First-principles data

PBEsol run on CaCuCl6 in R-3 finished: maximum spin magnetic moment on a single atom = 0.346 μB
HISS run on NaCrHfTe4 in Cm finished: maximum spin magnetic moment on a single atom = 3.517 μB
HSE06 run on Cr2AgSe4 in Fd-3m, No. 227, noncoplanar tetrahedral spin state finished: maximum spin magnetic moment on a single atom = 3.044 μB
LDA run on ZnMnAsO in P4/nmm, spins up-down-up-down finished: maximum spin magnetic moment on a single atom = 3.281 μB, E − E(FM start) = -68.44 meV per Mn atom
LDA run on vanadium(IV) oxybromide in Immm, No. 71, magnetic moments reversed on every other (110) plane finished: maximum spin magnetic moment on a single atom = 0.872 μB
v2-sregTM run on Cs2NaMnH6 in P-3m1, No. 164, biaxial ε∥ = +3%, (0001) plane finished: maximum spin magnetic moment on a single atom = 1.997 μB
HSE06 run on K2LiCrH6 in P-3m1, No. 164 finished: maximum spin magnetic moment on a single atom = 2.978 μB
LC-ωPBE run on LiOsF6 in R-3, No. 148 finished: maximum spin magnetic moment on a single atom = 2.427 μB
sX-LDA run on RhMnNi2Se8 in C2/m (remark: not the ground state) finished: maximum spin magnetic moment on a single atom = 4.353 μB
LDA run on cubic PbVO3 in Pm-3m (remark: doubtful) finished: maximum spin magnetic moment on a single atom = 0.299 μB
HISS run on lanthanum iron oxide in P4/mbm, No. 127 finished: maximum spin magnetic moment on a single atom = 4.237 μB; vs lab value: LaFeO3 (Pnma): ordered moment 4.6 μB (for Fe)
r²SCAN run on Sc2TaMn3 in P4/mmm, No. 123 (remark: doubtful) finished: maximum spin magnetic moment on a single atom = 2.794 μB